- In2Hf (Cmmm): AM05 calculated bandgap 0.00 eV